Calculated properties

## FeGeOS (Pca21), at 300 K
r2SCAN meta-GGA results
50% thermal conductivity accumulation frequency: 41 cm⁻¹
90% thermal conductivity accumulation frequency: 126 cm⁻¹